First-principles data

At the ωB97M-V//ωB97X-D3(BJ) level, the gas-phase dissociative electron attachment e⁻ + ZnH(NHtBu) → ZnH + NHtBu⁻ (remark: not checked against measurements) shows a thermochemical onset at 0 K of 2.63 eV.
At the r²SCAN+rVV10 level, the reaction Ge-H* + SiH3Cl → Ge-SiH2Cl* + H2 on Ge(100)-(2×1), with one H on each dimer atom (1.28 nm² cell) (remark: this method missed its lab check on barriers) shows a ΔE‡ (from the adsorbed state) of 1.89 eV and an ETS − E(separated reactants) of 1.61 eV.
At the transition-state theory on HSE06//r²SCAN+rVV10 with r²SCAN+rVV10's prefactor level, a single Mo adatom on monolayer MoS2 under 3% of biaxial tension (remark: the same calculation in r2SCAN+rVV10 missed its lab check on barriers; assumes that the spin changes freely along the path) shows a Γ_hop per path in the easiest direction at 25 °C of 3.9e-11 s⁻¹, a Γ_hop per path in the easiest direction at 100 °C of 2.8e-06 s⁻¹, a Γ_hop per path in the easiest direction at 250 °C of 0.96 s⁻¹ and a Γ_hop per path in the easiest direction at 400 °C of 1100 s⁻¹.
According to rev-vdW-DF2//r²SCAN+rVV10, the reaction [C2H3O2]* + HfCp2Me2 → Me* + [C2H3O2]Hf(C5H5)2Me* (HfCp2Me2 = bis(cyclopentadienyl)dimethylhafnium) at a full inhibitor layer of acetic acid (bound by AcOH → C2H3O2* + ½ H2; 7.4 per nm²), less one molecule per cell, on bare W(110) (1.48 nm² cell) (remark: not checked against measurements; from a constrained structure, not a true saddle) has an ETS − E(separated reactants) of 3.74 eV and a ΔE‡ (from the adsorbed state) of 4.15 eV.
According to r²SCAN+rVV10, the etch step (*Si)SiF3 + F(g) → *Si• + SiF4(g) (F• breaking the last Si-Si back bond; once the site has reacted with 2 HF) on Si(111) whose top-layer Si atoms each carry one H (surface unit cell of 1.15 nm²) (remark: this method missed its lab check on barriers; its electronic state is in doubt; no saddle was found; semilocal DFT tends to lower or remove radicals' barriers) has an overall barrier including desorption (largest rise from any state to a later one) of 0.20 eV.
According to DFT-r2SCAN, tungsten at a substitutional site in cubic diamond (C) (neutral charge state, spin magnetic moment 2 μB) has a W self-force constant (same in all directions) of 51.8 eV/Å².
At the RPBE on rescaled r²SCAN geometries level, the H-O interstitial pair in CuAl2 in I4/mcm, no. 140 (modelled in a 96-site supercell of the θ phase) (remark: not checked against measurements) shows an Eb of the most stable configuration found (Eb > 0 for attraction) of 0.051 eV.
According to DFT-PBEsol, Ge_i migration in alpha-Al2O3 (path: the lowest for long-range travel within one plane, charge 0) (remark: not checked against measurements) has a lowest principal component of the activation elastic dipole tensor, transition state minus the orientation average of the ground state (positive if the crystal expands) of -6.7 eV, a middle eigenvalue of ΔP = P_saddle − ⟨P_ground state⟩, with ⟨ ⟩ the average over orientations (positive for lattice expansion) of 8.7 eV and a max. principal value of the migration dipole tensor, transition state minus orientational average of the ground state (> 0 for expansion) of 24.2 eV.
According to r²SCAN+rVV10, an isolated slab with 8 metal-atom layers built from bulk non-polar Pbcn HfO2 in the (010) orientation (Miller indices referred to a 4.9 × 5.7 × 5.2 Å cell, clean surface) (remark: not checked against measurements) has an effective coordination number in cation layer 1 from the surface, averaged over both faces of 4.8, an effective coordination number in cation layer 2 from the surface, averaged over both faces of 5.8, an effective coordination number in cation layer 3 from the surface, averaged over both faces of 5.9 and an effective coordination number in cation layer 4 from the surface, averaged over both faces of 5.9.
According to ωB97M-V//r²SCAN+rVV10, the reaction O-H* + HfCpCl3 → O-HfCl3* + CpH (HfCpCl3 = trichloro(cyclopentadienyl)hafnium) at a full inhibitor layer of (dimethylamino)trimethylsilane (bound by SiMe3(NMe2) + H* → SiC3H9* + C2H7N; 2.8 per nm²) on amorphous SiO2 with 4.1 OH per nm² (1.45 nm² cell) (remark: not checked against measurements; a higher saddle may lie on the way; one patch of a glass that a learned potential made; the slab has a lower form) has an ETS − E(separated reactants) of 2.21 eV, a ΔE‡ (from the adsorbed state) of 2.90 eV and a transition-state destabilization by the inhibitor (positive if raised), inhibited minus uninhibited surface at their respective best sites of 2.09 eV.
At the rev-vdW-DF2 level, the surface reaction COH* → CO* + H* on the Si-terminated PtSi(011) surface (axes b < a < c) (remark: this method missed its lab check; the surface itself rearranges) shows a forward activation barrier from the adsorbed reactant of 0.54 eV.
At the HSE06 on r²SCAN geometries level, a Zn atom (bonded to 4 O; 3.37 Å from the defect) at an O vacancy holding one H (charge +1; as H on metal; the missing O was bonded to 1 In, 1 Ga and 1 Zn; nearest metals Ga at 1.8 Å, In at 2.1 Å, Zn at 2.5 Å, Ga at 2.8 Å and Zn at 3.4 Å) in amorphous In-Ga-Zn-O (In:Ga:Zn = 1:2:1) (remark: such values missed their lab check; a learned potential made the glass) shows a C_Q (e²qQ/h) of ⁶⁷Zn of -22.7 MHz.
At the PBE0-D3(BJ)/SMD//B3LYP-D4 level, the aqueous-phase hydrolysis of the Ga-As linkage by H3O⁺ in the Ga(OH)2(H2O)-AsH2 cluster representing GaAs (reactants plus 6 explicit H2O, etchant conc. 1 M, hydrolysis route) (remark: this method missed its lab check; in ωB97M-V/SMD it lies below a neighboring minimum, so is no barrier from that side; includes the metal's uptake of water; the metal may hold too few waters) shows a free energy of the second transition state (Ga–As bond breaking) relative to the isolated reactants at 25 °C of 0.9 kJ/mol.
At the PBEsol ΔSCF on r²SCAN+rVV10 geometries level, a surface Ru atom (bonded to 6 Al and 4 Ru, and to Cl of the adsorbate; 0.1 Å above the adsorbate-free surface's top heavy atom; one of 2 alike) beside reacted SiH3Cl (split into SiH (on Ru), 2 × H (on Ru) and Cl (on Al and Ru)) on bare RuAl(110) (coverage 1.00 per nm²) (remark: its lab check passed, but had no case like this; other products may be lower) shows a Ru 3d5/2 chemical shift referenced to the substrate's own Ru 3d5/2 line of 0.01 eV.
At the DFT-HSE06 level, an O atom (bonded to 2 Si at 1.65 to 1.75 Å with an angle of 142°; 2.5 Å from the defect's centre; 2.1 Å into the Si from the interface) at a regular Si-Si bond with added H (charge -1; 1.6 Å into the Si from the interface) in a stack of SiO2 on Si(001) (model 2) (remark: one small model of the interface) shows a ground-state O partial charge from intrinsic atomic orbitals of -0.91 e.
At the a collision-limit estimate on r²SCAN-D4//PBE0-D3(BJ) with Lindemann falloff level, the gas-phase reaction Rh(C2H4)2(acac) → Rh(C2H4)2 + acac (acac: acetylacetonate) (remark: not checked against measurements) shows a log10(k_max / s⁻¹) at 300 °C in 100 Pa N2, with k_max an upper bound on the rate constant of -12.7.
At the PBEsol on HSE06 geometries level, interstitial H (charge +1; 4.5 Å into the 4H-SiC from the interface at the Si face (0001) of 4H-SiC; nearest its centre are H at 0.0 Å, C at 1.1 Å and Si at 1.8 Å) in a stack of nitrided 4H-SiC/SiO2 stack with (0001) and (000-1) interfaces (remark: atoms' shifts narrowly missed their lab check; one small model of the interface) shows an initial-state shift in the 1s binding energy of one carbon atom caused by the defect centered 1.1 Å away of 1.64 eV, an initial-state shift in the 2p binding energy of one silicon atom caused by the defect centered 1.8 Å away of 1.15 eV, a defect-induced initial-state Si 2p binding-energy shift averaged over 2 atoms 2.1 Å from the defect center of 0.59 eV, an initial-state shift in the 1s binding energy of one carbon atom caused by the defect centered 2.3 Å away of 0.48 eV, an initial-state ΔBE(C 1s) due to the defect (single atom, lower ΔBE of 2 site types 2.4 Å from defect center) of 0.47 eV and a defect-induced chemical shift of the carbon 1s binding energy (initial state, one atom, higher-valued of 2 environments at 2.4 Å from the defect centre) of 0.58 eV.
At the RPBE//rev-vdW-DF2 level, the reaction PhEt* + O* → cyclo[C(CHCH3)CHCHCHCHCH]* + OH* on Mo(111) (PhEt: ethylbenzene) shows an activation energy relative to the separately adsorbed reactants of 0.66 eV.
At the r²SCAN+rVV10 level, a free-standing (011) slab of polar orthorhombic (Pca21) Hf0.5Zr0.5O2 with 8 cation layers (c-axis polarization, alternating hafnium and zirconium planes, NH3 uptake of 1 per 37 Å² per side) (remark: not checked against measurements; it may have no barrier to the lower form; only metastable) shows an average cation–NH2 bond length for 1-fold coordinated NH2 on the negative polar surface of 2.05 Å, a mean atoms-in-molecules (AIM) charge of NH2 linked to 1 cation on the negatively poled face of -0.58 e, a mean bond distance from O to its 2 nearest-neighbor cations at the surface the polarization points away from of 2.02 Å, an average Bader charge of O bonded to 2 cations at the negative polar face of -1.27 e, a mean bond distance from O to its 3 nearest-neighbor cations at the surface the polarization points away from of 2.09 Å and an average Bader charge of O bonded to 3 cations at the negative polar face of -1.30 e.
At the DFT-r2SCAN level, a Ga atom (bonded to 4 O; to 5 O without the defect; 2.25 Å from the defect) at an O vacancy (charge 0; the missing O was bonded to 2 In and 1 Ga; nearest metals In at 1.6 Å, In at 1.8 Å, Ga at 2.2 Å, Ga at 3.6 Å and Ga at 3.7 Å) in amorphous In-Ga oxide (In:Ga = 1:1) (remark: such values missed their lab check; a learned potential made the glass) shows a quadrupole interaction constant C_Q of the ⁷¹Ga nucleus of -16.1 MHz and a quadrupolar asymmetry parameter ηQ of 0.42.
According to rev-vdW-DF2, the reaction Ta(CH3O)(NH)* → Ta(CH3OH)N* on N-terminated ε-TaN(10-11) has a N–H distance in the transition state, breaking bond of 1.42 Å, an O-H bond length in the transition state (forming bond) of 1.17 Å, an imaginary frequency of the transition state (magnitude, rigid slab) of 1093 cm-1, a q_ads(TS), net Bader charge of -0.01 e and a ΔE_ZPE‡ for the forward reaction of -0.11 eV.
At the DFT-r2SCAN level, a Zn atom (bonded to 4 O; 3.32 Å from the defect) at an O vacancy holding two H (charge +2; as one H on metal and a hydroxyl; the missing O was bonded to 4 Zn; nearest metals Zn at 2.0 Å, Zn at 2.3 Å, Zn at 2.3 Å, Zn at 2.3 Å and Zn at 3.5 Å) in amorphous In-Ga-Zn-O (In:Ga:Zn = 1:1:4) (remark: not checked against measurements; a learned potential made the glass; without the cell's charged background, about 0.2 eV higher per unit of positive charge; with the core hole its sign may differ) shows an initial-state zinc 1s core-electron binding energy minus its mean value in the film without defects of -0.19 eV and an initial-state ΔBE(Zn 1s) vs. the same atom without the defect of -0.07 eV.
According to r²SCAN+rVV10, the reaction Si-CH3 + H2O → Si-OH + CH4 of one molecule with one Si-CH3 bond in porous OSG low-k dielectric (SiCOH) with Si:CH3 = 3:2 (represented by Si27C18O45H54) (attack at the Si of one SiO3C1 unit, 1.84 Å bond taken as typical, leaving C attached to 3 H and 1 Si at 110°, 111° and 111° to this bond) (remark: the glass is a bond-switching model) has a zero-point shift in the energy of the molecular precursor state at the bond (free gas and empty glass as reference) of 0.07 eV, a ZPE correction to the barrier measured from the separated reactants (free gas and empty glass) of -0.03 eV and a ΔZPE of reaction (free gas + empty glass → reacted glass + gas-phase by-product) of 0.02 eV.
At the RPBE on rescaled r²SCAN geometries level, a free-standing 0.41 nm thick (110) film of RuSi in Pm-3m (2 atomic layers, 300 K, current along [1-10]) (remark: not checked against measurements) shows a Sharvin conductance per unit width of 5.29 G₀/nm, a conductance per unit cross-section in the ballistic limit of 0.982 ×10¹⁵ S/m², a ballistic conductance per unit area normalised by its bulk value of 2.23 and a relative conductivity σ/σ_bulk (constant-τ approximation, same τ for both) of 1.09.